According to r2SCAN+rVV10, the band of the bend of SiH bonded to Ge and two Si (2 modes per cell) at the reacting site after the step SiH2Cl2(g) → SiH2Cl* + Cl* (at two bonded surface atoms (bare Ge and bare Ge)) on otherwise H-covered Si(110) (1.3 nm² cell) (remark: not checked against measurements; this method's intensities are noisy on Si and Ge, and weak ones by twofold or more; the product may have lower forms) has a per-cell infrared absorption intensity for light polarized normal to the surface of 1.5 km/mol.